Compound; Space group; Case; Functional; Remark; Result
Rb₂CaMgSb₂; No. 115; neutral point defect V_{Rb}, 24-atom cell; DD-RSH-CAM; doubtful: the k-mesh, or the interpolation on it, may be too coarse; calculated widest gap near the Fermi level 1.740 eV
MgGa2Se2Te2; C2; -; GGA-PBEsol; -; mean electron effective mass 0.16 m_e
Ti₂VMo₅N₄; No. 25; neutral point defect Ti_{Mo} (site 1 of 5), 24-atom cell; DFT-LDA; -; density of states within about 0.4 eV of the Fermi level 0.559 states/eV per atom
CaAlSi; No. 109; point defect Ga_{Si}, 1 in 10; optB88-vdW; doubtful: it includes the strain energy of another functional's geometry; substitution energy 0.02 eV
Cu3Au-type PdCu₃; -; point defect Sc_{Pd}, 1 in 8; MACE-MPA-0 (machine-learned potential); -; substitution energy -0.06 eV
WPd₄; No. 87; (001) surface, 9.6 Å film; HSE06 hybrid DFT; -; density of states within about 0.2 eV of the Fermi level 0.556 states/eV per atom
IrCoCuAl; No. 216; (110) surface, 8.2 Å film; r2SCAN meta-GGA; -; "density of states within about 0.2 eV of the Fermi level 0.563 states/eV per atom; spin polarisation near the Fermi level -23.70 %; largest spin moment on one atom 2.003 μB"
Ir5Rh4; I4/mmm; (100) surface, 8.1 Å film; r2SCAN meta-GGA; -; work function 4.61 eV